[RPBE//rev-vdW-DF2] the reaction Rh(CF3C(O)CC(CF3)O)* → Rh* + CF3C(O)CC(CF3)O* on Rh(211) (remark: an earlier saddle may be higher; the top lies below the separated reactants or products): activation barrier from the adsorbed reactant = 0.73 eV
[PBEsol] NiSi (space group Pnma, orthorhombic), Pt randomly substituted for Ni, concentration 6% on the nickel sublattice, 3.1 per 100 sites overall: typical distance from Pt to the nearest Pt = 4.21 Å, typical distance from Pt to the nearest Ni = 2.68 Å, typical distance from Pt to the nearest Si = 2.37 Å, typical distance from Ni to the nearest Ni = 2.65 Å, typical distance from Ni to the nearest Si = 2.27 Å, typical distance from Si to the nearest Si = 2.64 Å
[PBEsol (partly with r2SCAN force constants) + T-matrix and Boltzmann transport] monoclinic Ga₂O₃, point defect H(O), threefold-coordinated O site with two tetrahedral Ga neighbors, +1 charge state, free-carrier scattering neglected, defect concentration 1×10²⁰ cm⁻³, lattice parameters b < c < a (remark: the same calculation in r2SCAN missed its lab check on dopants that give free carriers; the defect's scattering is probably a little low): lattice thermal conductivity at 300 K (along a) = 11.7 W/(m K), lattice thermal conductivity at 300 K (along b) = 19.1 W/(m K), lattice thermal conductivity at 300 K (perpendicular to a and b) = 15.3 W/(m K)
[harmonic transition-state theory on RPBE//rev-vdW-DF2] reaction Mo(N(CH3)2)4* → Mo(N(CH3)2)3* + N(CH3)2* on Si-terminated tetragonal MoSi2(112) precovered with 3.6 N(CH3)2 per nm², cell cross-section 1.65 nm^2 (remark: DFT didn't follow the whole path; may be too fast, as any rise to the separated fragments isn't counted; the reactant is unbound in this method, so this means little): log10 of the forward rate constant in s⁻¹ (200 °C) = -68.1, log10 of the forward rate constant in s⁻¹ (300 °C) = -55.2, log10 of the forward rate constant in s⁻¹ (400 °C) = -46.2
[rev-vdW-DF2] Ti(CH2) adsorbed on Si-terminated TiSi(210) (axes b < c < a): net Bader charge on the adsorbate = -0.23 e, work function change on adsorption (one adsorbate per 0.97 nm²) = -0.88 eV, highest harmonic wavenumber of the adsorbate = 2916 cm-1
[r2SCAN+rVV10] epitaxial V strained to the in-plane lattice of Al(111), 2-ML overlayer: work function = 3.93 eV, shortest distance from the first layer to substrate Al = 2.70 Å, magnitude of the top layer's Hirshfeld spin moment per atom = 1.82 μB, top layer's d-band centre relative to the Fermi level = 0.74 eV
[PBE0-D3(BJ)//ωB97X-D3(BJ)] gas-phase dissociation Ru(allyl)Cl(CO)3 → RuCl(CO)3 + allyl (remark: not checked against measurements): bond dissociation energy at 0 K = 2.49 eV
[CCSD(T)//ωB97X-D3(BJ)] gas-phase dissociation Mo(O)Me → MoO + CH3 (remark: not checked against measurements; some of this molecule's thresholds have a large triples correction): bond dissociation energy at 0 K = 2.86 eV
[PBE0-D3(BJ)/SMD//B3LYP-D4] wet chemical oxidation of the Si-Ge bond in SiGe (cluster model Si(OH)₃-GeH₃) by aqueous H₂O₂, with 3 extra water molecules treated explicitly, 1 mol L⁻¹ etchant, oxidation via a multistep mechanism (remark: this method missed its lab check; ωB97M-V's barriers for Ge and SiGe are far above those from measured etch rates): Gibbs energy barrier at 25 °C (largest rise from the reactants or any minimum reached first) = 78.5 kJ/mol, log10 of the Eyring rate per bond in s⁻¹ (25 °C, 1 mol/L of etchant) = -1.0
[HSE06-D3(BJ)//r2SCAN+rVV10] H/Si(100)-(2×1) with H-Si-Si-H dimers, etch step (*Si)2(*SiH)Si(CH3) + H2O(g) → (*Si)2Si(CH3)(OH) + *SiH2 (H2O breaking the Si-Si dimer bond), supercell cross-section 1.18 nm² (remark: r2SCAN+rVV10 missed its lab check on barriers): activation barrier (from the adsorbed state) = 1.57 eV, transition-state energy (relative to the separated reactants) = 1.38 eV, reverse barrier = 1.96 eV, overall barrier (largest rise from any state to a later one) = 1.57 eV
[LAK on r2SCAN geometries] Ga-substituted ZnO (P63mc, Zn-site dopant fraction 6.25%, dopant concentration 2.6×10²¹ cm⁻³), periodic neutral impurities, r2SCAN lattice of the undoped host, spin-orbit coupling neglected (remark: not checked against measurements): number of free electrons per dopant = 1
[transition-state theory on rev-vdW-DF2//r2SCAN+rVV10] amorphous InGaZnO4 with 6.9 OH per nm², reaction O-H* + HfCl4 → O-HfCl3* + HCl, 1.16 nm² cell, gas at 10 Pa (remark: this method missed its lab check on sticking probabilities; includes a rearrangement of the surface; one patch of a glass that a learned potential made; the adsorbed molecule has a nearly broken bond; the slab has a lower form): Arrhenius activation energy of the reaction from the adsorbed state (250 °C) = 1.27 eV, log10 of the rate constant of the reaction from the adsorbed state in s⁻¹ (250 °C) = 0.6